| Crystal | Symmetry | System | Functional | Remark | Result |
|---|---|---|---|---|---|
| Cu3Co4O7 | P-3m1 | - | r²SCAN+U | - | density 6.32 g/cm³; energy above the lowest-energy combination of other phases 36 meV per atom |
| Cr2MnGe | P-42m | - | r2SCAN | the magnetic order is undecided | magnetization M 0.1 μB/atom |
| Ba2SmMgN3 | P21/m | - | r²SCAN+rVV10 | - | volume per atom 22 Å³ per atom |
| TaWTe5 | C2/m | no spin | r²SCAN+rVV10 | - | density 8.84 g/cm³; cohesive energy 4.40 eV/atom; density of states at the Fermi level 0.351 per eV per atom |
| Cs2BaFeI5F | Cm | - | r²SCAN+U | - | density 4.42 g/cm³; energy above the lowest-energy combination of other phases 97 meV per atom |
| Ti3Ta2N4 | C2 | - | r2SCAN | - | density 9.63 g/cm³; energy above the lowest-energy combination of other phases 52 meV per atom; cohesive energy 7.05 eV/atom; density of states at the Fermi level 0.45 per eV per atom |
| Li4SnTe4 | Aea2 | - | HSE06 | - | volume per atom 30 Å³ per atom |
| FeSiP3O11 (11-20) surface | R-3c | - | r²SCAN+U | - | surface energy 1.2 J m-2 |